Task: estimate the r2SCAN+rVV10 result for polar Pca2₁ Hf0.5Zr0.5O2 containing Na on 6.25% of cation sites together with compensating O-site vacancies on 4.69% of O sites (relaxed lattice parameters and positions (zero stress), one Hf15Zr15Na2O61 SQS, no configurational averaging).
Answer: Q_Bader(Na), mean 0.88 e, Q_Bader(Hf), mean 2.72 e, Q_Bader(Zr), mean 2.68 e and Q_Bader(O), mean -1.36 e